DFT results

LAK on r²SCAN geometries run on a-InGaZnO (In:Ga:Zn = 3:2:1), O atom (bonded to 2 In and 2 Ga; 2.57 Å from the defect) at interstitial H (charge -1; as H on metal; nearest metals In at 1.7 Å, In at 2.0 Å, Ga at 2.6 Å, Ga at 2.7 Å and Ga at 3.5 Å) (remark: such values missed their lab check; a learned potential made the glass; usually not the lowest form at this charge) finished: ¹⁷O quadrupole coupling C_Q (eQV_zz/h) = -2.80 MHz
LAK on r²SCAN geometries run on a-InGaZnO (In:Ga:Zn = 1:3:6), O atom (bonded to 1 Ga and 3 Zn; 3.84 Å from the defect) at an O vacancy holding one H (charge +1; as H on metal; the missing O was bonded to 1 In, 1 Ga and 1 Zn; nearest metals Ga at 2.0 Å, Zn at 2.3 Å, In at 2.7 Å, Zn at 3.3 Å and Zn at 3.5 Å) (remark: such values missed their lab check; a learned potential made the glass; includes a lasting rearrangement of the glass) finished: ¹⁷O quadrupole coupling C_Q (eQV_zz/h) = -1.28 MHz
r2SCAN meta-GGA run on low-density amorphous structure of InGaZnO₄ at 5.53 grams per cubic centimetre, O atom (bonded to 1 In, 1 Ga and 1 Zn at 1.84 to 2.07 Å), quenched, defect-free, sample ID 4 (remark: such values missed their lab check; a learned potential made the glass) finished: ¹⁷O quadrupole coupling C_Q (eQV_zz/h) = 4.83 MHz, quadrupolar asymmetry = 0.59
HSE06 on r²SCAN geometries run on a-InGaZnO (In:Ga:Zn = 10:1:1), O atom (bonded to 4 In; 3.03 Å from the defect) at interstitial H (charge -1; as a hydroxyl; nearest metals Zn at 2.3 Å, Ga at 2.4 Å, In at 2.6 Å, In at 2.6 Å and In at 2.9 Å) (remark: such values missed their lab check; a learned potential made the glass; it may ionize in a larger cell; metals trap two of the electrons, and in HSE06 such forms are almost never as stable as charge +1; includes a lasting rearrangement of the glass) finished: ¹⁷O quadrupole coupling C_Q (eQV_zz/h) = 2.21 MHz
HSE06 on r²SCAN geometries run on a-InGaZnO (In:Ga:Zn = 4:1:1), O atom (bonded to 2 In, 1 Ga and 1 Zn; 2.85 Å from the defect) at an O vacancy holding one H (charge +1; as H on metal; the missing O was bonded to 2 In, 1 Ga and 1 Zn; nearest metals In at 2.1 Å, Ga at 2.1 Å, In at 2.2 Å, Zn at 2.4 Å and Zn at 3.4 Å) (remark: such values missed their lab check; a learned potential made the glass) finished: ¹⁷O quadrupole coupling C_Q (eQV_zz/h) = -4.51 MHz
r²SCAN with semicore states run on a-InGaZnO (In:Ga:Zn = 4:2:3), O atom (bonded to 2 In and 2 Zn at 2.06 to 2.20 Å), quenched, defect-free, sample ID 3 (remark: such values missed their lab check; a learned potential made the glass) finished: ¹⁷O quadrupole coupling C_Q (eQV_zz/h) = 2.24 MHz
LAK on r²SCAN geometries run on non-crystalline Ga₂O₃, O atom (bonded to 3 Ga at 1.81 to 1.97 Å), quenched, defect-free, sample ID 4 (remark: such values missed their lab check; a learned potential made the glass) finished: ¹⁷O quadrupole coupling C_Q (eQV_zz/h) = 5.18 MHz
HSE06 on r²SCAN geometries run on a-InGaZnO (In:Ga:Zn = 5:1:6), O atom (bonded to 2 In and 2 Zn; 3.49 Å from the defect) at an O vacancy (charge +2; the missing O was bonded to 3 In; nearest metals In at 2.3 Å, In at 2.5 Å, In at 3.0 Å, In at 3.2 Å and In at 3.3 Å) (remark: such values missed their lab check; a learned potential made the glass; includes a lasting rearrangement of the glass) finished: ¹⁷O quadrupole coupling C_Q (eQV_zz/h) = -1.78 MHz
r2SCAN meta-GGA run on a-InGaZnO (In:Ga:Zn = 2:2:1), O atom (bonded to 3 Ga at 1.88 to 1.91 Å), quenched, defect-free, sample ID 1 (remark: such values missed their lab check; a learned potential made the glass) finished: ¹⁷O quadrupole coupling C_Q (eQV_zz/h) = 5.78 MHz, quadrupolar asymmetry = 0.65
HSE06 on r²SCAN geometries run on a-InGaZnO (In:Ga:Zn = 3:1:2), O atom (bonded to 1 In, 1 Ga and 2 Zn; 3.92 Å from the defect) at interstitial H (charge -1; as a hydroxyl; nearest metals Ga at 2.5 Å, In at 2.8 Å, Zn at 2.8 Å, Zn at 3.2 Å and Ga at 3.3 Å) (remark: such values missed their lab check; a learned potential made the glass; it may ionize in a larger cell; metals trap two of the electrons, and in HSE06 such forms are almost never as stable as charge +1) finished: ¹⁷O quadrupole coupling C_Q (eQV_zz/h) = 1.87 MHz
r²SCAN with semicore states run on amorphous In-Zn-O with In:Zn = 1:1, O atom (bonded to 2 In and 1 Zn at 1.93 to 2.13 Å), quenched, defect-free, sample ID 1 (remark: such values missed their lab check; a learned potential made the glass) finished: ¹⁷O quadrupole coupling C_Q (eQV_zz/h) = 4.00 MHz
r2SCAN meta-GGA run on a-InGaZnO (In:Ga:Zn = 1:1:4), O atom (bonded to 1 In and 3 Zn; 3.39 Å from the defect) at an O vacancy holding one H (charge -1; as H on metal; the missing O was bonded to 1 Ga and 2 Zn; nearest metals Zn at 1.6 Å, Zn at 1.7 Å, Zn at 2.1 Å, Zn at 2.2 Å and Zn at 3.3 Å) (remark: such values missed their lab check; a learned potential made the glass; it may ionize in a larger cell; metals trap two of the electrons, and in HSE06 such forms are almost never as stable as charge +1; includes a lasting rearrangement of the glass) finished: ¹⁷O quadrupole coupling C_Q (eQV_zz/h) = -3.17 MHz, quadrupolar asymmetry = 0.77
LAK on r²SCAN geometries run on amorphous In-Ga-Zn oxide (In:Ga:Zn = 2:1:2), O atom (bonded to 2 Ga and 2 Zn; 2.99 Å from the defect) at interstitial H (charge +1; as a hydroxyl; nearest metals Ga at 2.3 Å, Ga at 2.3 Å, Zn at 2.7 Å, In at 2.8 Å and Zn at 3.0 Å) (remark: such values missed their lab check; a learned potential made the glass) finished: ¹⁷O quadrupole coupling C_Q (eQV_zz/h) = 4.26 MHz
LAK on r²SCAN geometries run on amorphous In-Zn oxide (In:Zn = 1:3), O atom (bonded to 4 Zn; 3.29 Å from the defect) at interstitial H (charge +1; as a hydroxyl; nearest metals Zn at 2.3 Å, Zn at 2.4 Å, Zn at 2.4 Å, Zn at 2.6 Å and Zn at 2.6 Å) (remark: such values missed their lab check; a learned potential made the glass) finished: ¹⁷O quadrupole coupling C_Q (eQV_zz/h) = -1.22 MHz
HSE06 on r²SCAN geometries run on amorphous In-Zn oxide (In:Zn = 2:1), O atom (bonded to 4 In; 2.73 Å from the defect) at interstitial H (charge +1; as a hydroxyl; nearest metals Zn at 2.3 Å, In at 2.6 Å, In at 2.6 Å, Zn at 2.6 Å and In at 2.9 Å) (remark: such values missed their lab check; a learned potential made the glass) finished: ¹⁷O quadrupole coupling C_Q (eQV_zz/h) = 1.94 MHz
HSE06 on r²SCAN geometries run on a-InGaZnO (In:Ga:Zn = 1:4:1), O atom (neighbours Zn at 1.84 Å (which has 4 O), Ga at 1.92 Å (5 O), Ga at 1.93 Å (5 O); 2.4 Å from the defect) at interstitial H (charge -1; as H on metal; nearest metals Ga at 1.6 Å, Ga at 2.5 Å, In at 2.7 Å, Ga at 2.9 Å and Ga at 3.4 Å) (remark: such values missed their lab check; a learned potential made the glass; usually not the lowest form at this charge) finished: ¹⁷O quadrupole coupling C_Q (eQV_zz/h) = 5.40 MHz, quadrupolar asymmetry = 0.24
HSE06 on r²SCAN geometries run on a-InGaZnO (In:Ga:Zn = 1:3:2), O atom (bonded to 1 In, 1 Ga and 1 Zn; 2.26 Å from the defect) at an O vacancy (charge +2; the missing O was bonded to 1 In and 3 Ga; nearest metals Ga at 2.2 Å, In at 2.3 Å, Ga at 2.5 Å, Ga at 2.6 Å and Ga at 3.0 Å) (remark: such values missed their lab check; a learned potential made the glass) finished: ¹⁷O quadrupole coupling C_Q (eQV_zz/h) = 4.94 MHz
r2SCAN meta-GGA run on amorphous In-Ga-Zn oxide (In:Ga:Zn = 5:1:3), O atom (bonded to 2 In, 1 Ga and 1 Zn; 3.32 Å from the defect) at an O vacancy holding two H (charge +2; as one H on metal and a hydroxyl; the missing O was bonded to 3 In and 1 Zn; nearest metals In at 2.1 Å, In at 2.1 Å, In at 2.6 Å, Zn at 2.7 Å and In at 3.6 Å) (remark: such values missed their lab check; a learned potential made the glass; includes a lasting rearrangement of the glass) finished: ¹⁷O quadrupole coupling C_Q (eQV_zz/h) = 1.38 MHz, quadrupolar asymmetry = 0.42
r2SCAN meta-GGA run on amorphous Ga-Zn-O with Ga:Zn = 1:5, O atom (bonded to 1 Ga and 2 Zn; 3.72 Å from the defect) at interstitial H (charge -1; as H on metal; nearest metals Zn at 1.7 Å, Zn at 1.8 Å, Zn at 2.6 Å, Zn at 3.3 Å and Zn at 3.3 Å) (remark: such values missed their lab check; a learned potential made the glass; usually not the lowest form at this charge) finished: ¹⁷O quadrupole coupling C_Q (eQV_zz/h) = 4.00 MHz, quadrupolar asymmetry = 0.75
LAK on r²SCAN geometries run on amorphous In-Ga-O with In:Ga = 2:1, O atom (bonded to 2 In and 1 Ga at 1.91 to 2.19 Å), quenched, defect-free, sample ID 1 (remark: such values missed their lab check; a learned potential made the glass) finished: ¹⁷O quadrupole coupling C_Q (eQV_zz/h) = 4.27 MHz
LAK on r²SCAN geometries run on amorphous In-Ga-O with In:Ga = 1:1, O atom (bonded to 2 In and 1 Ga; 3.95 Å from the defect) at an O vacancy holding one H (charge -1; as H on metal; the missing O was bonded to 1 In and 2 Ga; nearest metals Ga at 1.9 Å, Ga at 2.0 Å, In at 2.2 Å, In at 3.1 Å and Ga at 3.2 Å) (remark: such values missed their lab check; a learned potential made the glass; it may ionize in a larger cell; metals trap two of the electrons, and in HSE06 such forms are almost never as stable as charge +1) finished: ¹⁷O quadrupole coupling C_Q (eQV_zz/h) = 4.72 MHz
r2SCAN meta-GGA run on a-InGaZnO (In:Ga:Zn = 1:1:2), O atom (bonded to 1 Ga and 2 Zn; to 2 Ga and 1 Zn without the defect; 3.53 Å from the defect) at an O vacancy (charge 0; the missing O was bonded to 2 Ga and 1 Zn; nearest metals Ga at 1.4 Å, Ga at 1.4 Å, Zn at 2.1 Å, In at 3.1 Å and Zn at 3.2 Å) (remark: such values missed their lab check; a learned potential made the glass) finished: ¹⁷O quadrupole coupling C_Q (eQV_zz/h) = -4.22 MHz, quadrupolar asymmetry = 0.86